{"compound": "KRbS2SeV", "space_group": "#12", "method": "r²SCAN+rVV10", "hole effective mass along the b axis [m_0]": 1.4, "valence-band hole effective mass at an angle of 3° to c [m_0]": 35}
{"compound": "C10H8Cl2I2N2Pt", "space_group": "#15", "method": "r²SCAN+rVV10", "hole effective mass along the b axis [m_0]": 7.4}